DFT results

| Compound | Space group | Case | Theory | Remark | Result | lab value |
|---|---|---|---|---|---|---|
| Au-Ag-Zn compound Au2AgZn | P4/mmm, no. 123 | - | PET-OMat-S (machine-learned potential) | - | atomic volume 17.0 Å3/atom | - |
| B2 RuAl | Pm-3m | -1.2% uniaxial strain along [001] | DFT-r2SCAN | - | ρ 8.057 g/cm³; average nearest-neighbor distance ⟨dNN⟩ 2.579 angstrom; shortest Ru–X distance (X in the first shell) 2.579 angstrom; longest Ru–neighbour distance in the first coordination sphere 2.579 angstrom; mean ε_trans 0.378 % | unstrained RuAl (B2, Pm-3m): density = 7.95 g/cm³ |
| In2O3 | Pbcn | -1.5% biaxial strain in the (010) plane | DFT-HSE06 | - | calculated direct band gap 2.603 eV; energy difference ΔE with respect to the unstrained lattice 5.472 meV/atom; mean biaxial stress (tension positive) -4.854 GPa | unstrained In2O3 (cubic, Ia-3): band gap = 2.8 eV |
| V-Pd-Pt compound VPd2Pt | P4/mmm, no. 123 | - | DFT-PBEsol | - | net magnetization 0.30 Bohr magnetons per atom | - |
| magnesium platinum silicide (Mg2Pt3Si) | R-3m, no. 166 | - | AM05 | - | DOS within ~0.2 eV of EF 0.257 states/eV per atom | - |
| lanthanum tin phosphide (LaSnP2) | P4/mmm, no. 123 | - | PET-OMAD-S (machine-learned potential) | - | atomic volume 24.7 Å3/atom | - |
| copper mercury indium telluride (CuHgInTe3) | Cm, no. 8 | - | DFT-HSE06 | - | calculated direct band gap 0.504 eV | - |
| Al4InP4Sb | R3m, no. 160 | - | BEEF-vdW | - | atomic volume 23.7 Å3/atom | - |
| AsGaO3 | R3m, no. 160 | - | DFT-PBEsol | - | directional harmonic mean hole mass ⟨1/mh*⟩⁻¹ 1.577 m₀; elastic modulus C11 219.1 GPa; elastic modulus C12 125.5 GPa; elastic modulus C13 33.56 GPa; elastic modulus C33 129.7 GPa | - |
| N2O2Pt | R-3m, no. 166 | at 3 GPa | DFT (LDA) | without LO-TO splitting | highest optical phonon frequency at Γ 2386 1/cm | - |
| indium aluminum oxide (InAlO3) | P21/m, no. 11 | - | DFT-r2SCAN | - | atomic volume 12.5 Å3/atom | - |
| RbLaAu2Br6 | R3 | - | GW (G0W0@HSE06) | - | calculated direct band gap 1.687 eV | - |